DFT (r2SCAN) gives Vac_La^{×} in La2Pd4InSi3 (space group P-4m2, tetragonal) (30-atom supercell, referenced to the pure elements) a formation energy of 4.36 eV. BLYP predicts that SnGe6S5Te2 (space group Imm2) (remark: doubtful: it includes the strain energy of another functional's geometry) has a formation energy of -0.15 eV/atom. DFT (r2SCAN) predicts that a (1 0 0) slab of In3B2PAs4 (space group Imm2, orthorhombic) (film thickness 7.6 Å) has a surface energy of 0.42 J/m2. PET-MAD-S 1.6 (machine-learned potential) predicts that Te_i^{×} in Hg2Zn5Te7 (space group R3m, rhombohedral) (42-atom supercell, referenced to the pure elements) has a formation energy of 2.09 eV.